HSE06 gives SrPdH6 (R-3m) a calculated minimum direct band gap of 3.512 eV. HSE06 predicts that MgGeSe₂ (P6₃mc) has a calculated minimum direct band gap of 2.600 eV.